Simulation summary

Task: estimate the r2SCAN on r2SCAN+rVV10 geometries result for a surface Cu atom (bonded to 7 Cu, and to Si of the adsorbate; level with the adsorbate-free surface's top heavy atom; one of 2 alike) beside the adsorbed product of the step SiH2Cl2 → SiH2Cl* + Cl* on bare Cu(110) (coverage 0.93 per nm²) (remark: the product may have lower forms).
Answer: Bader charge of Cu (ground state) 0.03 e and Bader charge of Cu (with the core hole, counting its charge) 0.48 e